Task: estimate the HSE06 result for MnCo3 in R-3m.
Answer: D(E) averaged from about 0.4 eV below to about 0.4 eV above E<sub>F</sub> 0.305 states/eV per atom and spin polarization near the Fermi level -33.40 %

Task: estimate the LDA result for Ag5ZnAs in P4/mmm.
Answer: D(E) averaged from about 0.4 eV below to about 0.4 eV above E<sub>F</sub> 0.326 states/eV per atom

Task: estimate the r2SCAN+SOC result for Ca3Hg2As4 in C2/m.
Answer: D(E) averaged from about 0.4 eV below to about 0.4 eV above E<sub>F</sub> 0.096 states/eV per atom

Task: estimate the LDA result for B<sub>N</sub> (site 2 of 2) in AuTi<sub>4</sub>N<sub>3</sub> in P6<sub>3</sub>/mmc (16.7% B doping).
Answer: D(E) averaged from about 0.4 eV below to about 0.4 eV above E<sub>F</sub> 0.504 states/eV per atom

Q: What does r²SCAN give for a neutral Hf vacancy (site 3 of 3) in Hf3Zr2CN4 in R3m (30-atom cell)?
A: The D(E) averaged from about 0.4 eV below to about 0.4 eV above E<sub>F</sub> is 0.209 states/eV per atom.

Q: What does v2-sregTM give for MgSr<sub>3</sub>P in Pm-3m?
A: The D(E) averaged from about 0.4 eV below to about 0.4 eV above E<sub>F</sub> is 0.878 states/eV per atom.

Task: estimate the AM05 result for Ru<sub>7</sub>Ba<sub>2</sub>O<sub>18</sub> in P-1.
Answer: D(E) averaged from about 0.4 eV below to about 0.4 eV above E<sub>F</sub> 0.703 states/eV per atom, spin polarization near the Fermi level -0.50 % and highest spin moment of any atom 0.179 Bohr magnetons

Q: What does r²SCAN give for Ga substituting for B in ThRh2B2C in I4/mmm (1 in 10)?
A: The D(E) averaged from about 0.4 eV below to about 0.4 eV above E<sub>F</sub> is 0.218 states/eV per atom.

Task: estimate the r²SCAN result for Sc<sub>Zr</sub> in Zn<sub>9</sub>Zr<sub>2</sub>Y in C2/m (1 of 6 replaced).
Answer: D(E) averaged from about 0.4 eV below to about 0.4 eV above E<sub>F</sub> 0.614 states/eV per atom

Task: estimate the PBEsol result for neutral Va<sub>Ge</sub> in Ni<sub>3</sub>Ti<sub>3</sub>Ge<sub>2</sub>Si in P-62m (cell size N<sub>atoms</sub> = 27).
Answer: D(E) averaged from about 0.4 eV below to about 0.4 eV above E<sub>F</sub> 0.848 states/eV per atom

Q: What does PBEsol give for Ni<sub>14</sub>CrNb in P4/mmm?
A: The D(E) averaged from about 0.4 eV below to about 0.4 eV above E<sub>F</sub> is 1.487 states/eV per atom, the spin polarization near the Fermi level is -13.30 % and the highest spin moment of any atom is 1.121 Bohr magnetons.

Q: What does HSE06 give for a neutral Ta-on-Sb antisite in Ti2TaSb in P42/mmc (32-atom cell)?
A: The D(E) averaged from about 0.4 eV below to about 0.4 eV above E<sub>F</sub> is 0.908 states/eV per atom.

Task: estimate the LDA result for Cl substituting for Se (site 2 of 3) in Y6AsSe5 in C2/m (1 in 15).
Answer: D(E) averaged from about 0.4 eV below to about 0.4 eV above E<sub>F</sub> 0.479 states/eV per atom

Q: What does r2SCAN+rVV10 give for a neutral Ni-on-Mn antisite in MnRuNiAl in F-43m (32-atom cell)?
A: The D(E) averaged from about 0.4 eV below to about 0.4 eV above E<sub>F</sub> is 0.483 states/eV per atom, the spin polarization near the Fermi level is 67.42 %, the M<sub>tot</sub> per cell is 31 Bohr magnetons and the highest spin moment of any atom is 3.510 Bohr magnetons.

Task: estimate the HSE06 result for Ge<sub>Fe</sub> in NiPt<sub>2</sub>Fe in P4/mmm (1 of 8 replaced) (remark: doubtful: the cell isn't fully relaxed).
Answer: D(E) averaged from about 0.4 eV below to about 0.4 eV above E<sub>F</sub> 0.268 states/eV per atom, spin polarization near the Fermi level -29.57 %, M<sub>tot</sub> per cell 39.82 Bohr magnetons and highest spin moment of any atom 3.761 Bohr magnetons

Q: What does optB88-vdW give for Al<sub>3</sub>Fe<sub>6</sub>ZrHf<sub>2</sub> in Immm?
A: The D(E) averaged from about 0.4 eV below to about 0.4 eV above E<sub>F</sub> is 1.062 states/eV per atom, the spin polarization near the Fermi level is -40.73 % and the highest spin moment of any atom is 0.459 Bohr magnetons.

Q: What does PBEsol give for Zr substituting for Hf in HfRu2FeC in P2/m (1 in 6)?
A: The D(E) averaged from about 0.4 eV below to about 0.4 eV above E<sub>F</sub> is 0.511 states/eV per atom.

Q: What does PBEsol give for Cl<sub>C</sub> in Hf<sub>3</sub>CSb in Cmcm (1 of 6 replaced)?
A: The D(E) averaged from about 0.4 eV below to about 0.4 eV above E<sub>F</sub> is 0.402 states/eV per atom.

Task: estimate the r2SCAN+rVV10 result for Hf4Ni3Au in Pm.
Answer: D(E) averaged from about 0.4 eV below to about 0.4 eV above E<sub>F</sub> 0.634 states/eV per atom

Task: estimate the PBEsol result for InPt<sub>6</sub>Cr in P4/mmm.
Answer: D(E) averaged from about 0.4 eV below to about 0.4 eV above E<sub>F</sub> 0.922 states/eV per atom, spin polarization near the Fermi level 43.92 % and highest spin moment of any atom 2.492 Bohr magnetons

Task: estimate the HISS result for O<sub>N</sub> (site 1 of 5) in ZrHf<sub>7</sub>C<sub>3</sub>N<sub>5</sub> in P3m1 (20% O doping).
Answer: D(E) averaged from about 0.4 eV below to about 0.4 eV above E<sub>F</sub> 0.198 states/eV per atom

Task: estimate the optB88-vdW result for Cu<sub>4</sub>Au in Immm.
Answer: D(E) averaged from about 0.4 eV below to about 0.4 eV above E<sub>F</sub> 0.292 states/eV per atom

Task: estimate the r²SCAN result for SnSc<sub>3</sub>O in Pm-3m.
Answer: D(E) averaged from about 0.4 eV below to about 0.4 eV above E<sub>F</sub> 0.932 states/eV per atom

Task: estimate the HSE06 result for InNi<sub>2</sub>La in Pmma.
Answer: D(E) averaged from about 0.4 eV below to about 0.4 eV above E<sub>F</sub> 0.416 states/eV per atom